La$_{2}$Rh$_{2}$Pd (100) (space group Immm, No. 71), film thickness 4.6 Å
functional: PBEsol
theoretical bandgap: 0.00 eV

In$_{2}$Al$_{2}$P$_{3}$As (space group P3m1, No. 156)
functional: sX-LDA
theoretical bandgap: 1.65 eV

Pt$_{4}$S$_{4}$SeTe$_{3}$ (space group Cm, No. 8), Br$_{\mathrm{S}}$ defect (site 1 of 3), 1-in-12 replacement
functional: PBEsol
substitution energy E$_{sub}$: 0.58 eV

CaMo$_{2}$Ge$_{2}$C (space group P4/mmm, No. 123), v$_{\mathrm{Mo}}^{0}$ defect, 24-atom supercell, referenced to the pure elements
functional: HSE06
remark: doubtful: it includes the strain energy of another functional's geometry
formation enthalpy: 3.45 eV

ZrNb$_{2}$C$_{2}$ (100) (space group Immm, No. 71), film thickness 9.7 Å
functional: r²SCAN
mean density of states in a window of roughly ±0.2 eV centred on E$_{F}$: 0.404 states/eV per atom

RhCu8 (space group I4/mmm), (110) surface, 5.4 Å film
functional: LDA
mean density of states in a window of roughly ±0.2 eV centred on E$_{F}$: 0.427 states/eV per atom

Sc$_{4}$In$_{3}$N$_{7}$ (space group Imm2, No. 44), O$_{\mathrm{N}}$ defect (site 3 of 7), 1-in-14 replacement
functional: r²SCAN+D3(BJ)
theoretical widest band gap in the vicinity of the Fermi level: 1.636 eV
theoretical HOMO-LUMO gap: 0.000 eV

BaAgBiTe$_{3}$ (010) (space group P2$_{1}$/m, No. 11), film thickness 6.8 Å
functional: HLE16
electron affinity (EA): 4.35 eV